DFT results

PtPdAgIn (Cmm2) was studied in hybrid DFT (HSE06), where its calculated band gap equals 0.0 eV. Within DFT (PBEsol), Sn₂Pb₃S₄Se (R3m) (remark: without LO-TO splitting) is found to have a highest zone-center phonon of 231 cm⁻¹. Al₃Zr₂ (P4/m) was studied in hybrid DFT (HSE06), where its density of states within about 0.2 eV of the Fermi level equals 0.422 states/eV per atom. Within hybrid DFT (HSE06), InAl2P2Bi (I-4m2) is found to have a calculated band gap of 1.1 eV. Zn₂ZrGe (P4/mmm) was studied in r2SCAN+SOC, where its calculated band gap equals 0.0 eV. Within MACE-MPA-0 (machine-learned potential), BSi₂As (I4̄2d) ((100)-plane biaxial strain: +0.5%) is found to have a volume of 16 Å³ per atom. AlGaLi₂Se₂S₂ (C2) (at the lattice parameters of Li₂InAlSe₂S₂) was studied in DFT (PBEsol) (remark: without LO-TO splitting), where its highest zone-center phonon equals 406 cm⁻¹. Within hybrid DFT (HSE06), HgAu₂GeS₂Te₂ (C2) (at the lattice parameters of Ag₂HgGeS₂Te₂) is found to have a calculated band gap of 1.6 eV. Within DFT (PBEsol), zircon-type VLuO₄ (I4₁/amd) (uniaxial strain ∥ [001]: +2.4%, transverse dimensions constant) is found to have a lowest optical phonon at the zone centre (negative if imaginary) of 96.10 cm⁻¹, a mean electronic relative permittivity of 4.467, a long-wavelength refractive index (mean over directions) of 2.114 and a birefringence (extraordinary less ordinary index) of 0.196. Sr₄N₂HI (R3̄m) was studied in PBE0+SOC, where its calculated band gap equals 3.6 eV. Within DFT (PBEsol), Ca₃SiO₅ (P4̄3m) is found to have a mean electronic relative permittivity of 3.371, a long-wavelength refractive index (mean over directions) of 1.836 and a birefringence (extraordinary less ordinary index) of 0.000. When Ca3SiO5 (alite) is measured, the refractive index is 1.7. When Ca3SiO5 (hatrurite, R3m) is measured, the size of the birefringence is 0.006 (at 589 nm, approximate value, natural mineral). Within MS2, Ga₃BaSi (I4mm) (remark: doubtful: it includes the strain energy of another functional's geometry) is found to have a formation energy of -0.3 eV per atom. Within DFT (r2SCAN), Cs₂P₂SO₅ (Imm2) ((001)-plane biaxial strain: -2%) is found to have an energy relative to the unstrained cell of 1.966 meV/atom and a mean in-plane stress, positive in tension of -0.668 GPa. MgHg₂SSe₂ (P3m1) was studied in PET-MAD-S 1.6 (machine-learned potential), where its bulk modulus equals 49 GPa. Ga₄Pb₃SrO₁₀ (P1) was studied in DFT (PBEsol), where its formation energy equals -1.7 eV per atom. Zn₇MgSSe₇ (P3m1) was studied in PET-MAD-S 1.6 (machine-learned potential), where its shear modulus (Hill average) equals 27.05 GPa, its Young's modulus (Hill average) equals 70.55 GPa, its elastic constant C11 equals 98.62 GPa, its elastic constant C12 equals 43.31 GPa, its elastic constant C13 equals 35.11 GPa and its elastic constant C33 equals 116.6 GPa. TeAsCl (P6₃mc) was studied in rVV10, where its volume equals 28 Å³ per atom. TiZn (P6̄m2) was studied in MACE-MPA-0 (machine-learned potential), where its formation energy equals 0.0 eV per atom. NiRhW₂ (Pmm2) was studied in r2SCAN+rVV10, where its formation energy equals 0.0 eV per atom. Within DFT (PBEsol), hcp Rh (P6₃/mmc) is found to have a bulk modulus of 295 GPa. Experimentally, Rh (fcc, Fm-3m) has a bulk modulus of 270.5 GPa. AgSrI₂Br (C2) was studied in hybrid DFT (HSE06) (remark: without LO-TO splitting), where its highest zone-center phonon equals 142 cm⁻¹. CoAuS₂ (R3̄m) was studied in PBEsol+U, where its volume equals 16 Å³ per atom. Within PBE0, Th₂NAsO (P3m1) is found to have a calculated band gap of 2.2 eV. Within DFT (PBEsol), GaBP2 (P-4m2) (-0.8% uniaxial strain along [100]) is found to have an energy relative to the unstrained cell of 0.726 meV/atom and a uniaxial stress, positive in tension of -1.730 GPa.